Computed values

| Formula | Case | Method | Remark | log_10 of the 25 °C dilute-gas permeability through that cell, expressed in mol s⁻¹ m⁻¹ Pa⁻¹ |
|---|---|---|---|---|
| non-crystalline SiO2 of normal mass density from a bond-switching simulation | one H2O molecule, at one cell's bottleneck, centred 2.47 Å from the nearest atom of the undisturbed glass, closest contact H to O 1.75 Å | transition-state theory on r2SCAN+rVV10 | not checked against measurements; the glass is a bond-switching model; may hold only below about 10^4 Pa; a lower path may be missing; uncertain by an order of magnitude or more; a real film may be far more permeable | -14.7 |